First-principles data

1. Hf3RuCu2(1 1 0) surface [No. 123], 9.1 Å thin film: DFT (r2SCAN) surface energy 1.87 J/m2
2. RbAgH2Br4(0 1 0) surface [No. 23], 4.0 Å thin film: HISS theoretical band gap 5.22 eV
3. B2 PdCu [No. 221], iridium atom occupying a palladium lattice site (Ir(Pd)), 1 out of 16: MACE-MPA-0 (machine-learned potential) substitution energy 1.08 eV
4. CsCl-type RuSi [Pm-3m], Cu substituting for Ru, 1 in 16: BEEF-vdW density of states within about 0.4 eV of the Fermi level 0.227 states/eV per atom
5. Y3ScBiTe3 [No. 38]: DFT (r2SCAN) transverse speed of sound in a polycrystal 2.183 km/s, elastic Debye temperature 236.2 K
6. Mg3VO4 [No. 65]: r2SCAN+rVV10 largest spin moment on one atom 2.300 μB
7. AgBrCl [No. 8]: rVV10 volume 26.2 Å³/atom
8. Ca3LaGe2 [No. 26]: vdW-DF2 density of states within about 0.4 eV of the Fermi level 0.789 states/eV per atom
9. NbOBr2 [No. 2]: rev-vdW-DF2 volume 22.9 Å³/atom
10. CsPbBiCl6(11-20) surface [No. 149], 7.3 Å thin film: hybrid DFT (HSE06) mean distance to the nearest neighbour 2.719 Å, distance between the film's outermost nuclei 6.248 Å, shortest distance between two atoms 2.504 Å
11. NiGe4(1 0 1) surface [No. 125], 7.6 Å thin film: DFT-PBEsol mean distance to the nearest neighbour 2.376 Å, distance between the film's outermost nuclei 6.089 Å, shortest distance between two atoms 2.320 Å
12. VMoPt4Si6 [No. 6], neutral vanadium on the platinum site (site 3 of 4), 24-atom supercell, referenced to the pure elements: hybrid DFT (HSE06) (remark: doubtful: it includes the strain energy of another functional's geometry) formation energy 2.10 eV
13. MgCN2 [No. 166], tungsten atom occupying a magnesium lattice site (W(Mg)), 1 out of 13: OFR2 net spin moment of the cell 1.998 μB, largest spin moment on one atom 1.558 μB
14. Ca4Mg [No. 9], neutral vacant magnesium site (Va(Mg)), 30-atom supercell, Ca-rich conditions: DFT (r2SCAN) formation energy 0.60 eV
15. Ta3Ru(1 1 0) surface [No. 225], 9.0 Å thin film: r2SCAN+SOC (remark: doubtful: it includes the strain energy of another functional's geometry) surface energy 2.77 J/m2
16. Ir2Rh [I4/mmm]: DFT-PBEsol density of states within about 0.2 eV of the Fermi level 0.985 states/eV per atom, mean Fermi velocity 6.236 10⁵ m/s